carbon in Fd-3m, nearest-neighbor Ge_C–O_C pair, charge 0, Cs symmetry
functional: RPBE at r2SCAN's lattice
interatomic distance d_O–C from the defect O, averaged over 2 adjacent C atoms: 1.414 Å